1. thermal ALD of Ni2Si on Ni-terminated δ-Ni2Si(100) (axes b < a < c) from Ni(EtCp)2, then SiH3N(CH3)2, doses: 10 Pa for 2 s then 100 Pa for 10 s, with 5 s purges: a mean-field microkinetic model on optB88-vdW//rev-vdW-DF2 (worse than guessing on published processes) (remark: this model missed its lab check; growth from the precursor alone may be false; the model has no sink for the precursor's carbon, so any that stays limits growth; saturation is unsure, as dense layers rebuild the surface; no growth of Ni2Si, with solid C favoured; that may be false, as this functional puts deposition too far uphill; not yet steady; a gap in growth may be false, as a full layer can jam in the model) net growth per cycle (GPC) of Ni at 300 °C 0.00 atoms/nm², net growth per cycle (GPC) of Si at 300 °C 0.00 atoms/nm²
2. an O vacancy in amorphous In-Si oxide (In:Si = 5:1), mean over sites: HSE06 (relaxed in HSE06) + transition-state theory with r2SCAN prefactors (remark: a learned potential made the glass; not checked against measurements) log₁₀ Γv (Γv in s⁻¹), minimum-barrier vacancy hop, charge +2, T = 100 °C 3.6, log₁₀ Γv (Γv in s⁻¹), minimum-barrier vacancy hop, charge +2, T = 250 °C 6.3, log₁₀ Γv (Γv in s⁻¹), minimum-barrier vacancy hop, charge +2, T = 400 °C 7.8